## O at the asymmetric 86° grain boundary (8 -9 1 5)/(4 -3 -1 -15) in hcp Ru, lowest arrangement found, 3.86 solute atoms per nm²
PBEsol results
remark: not checked against measurements; the solute changed the boundary's structure; a lower structure may exist
ΔE_seg averaged per solute atom, reference most stable site in bulk Ru (negative = bound): -2.88 eV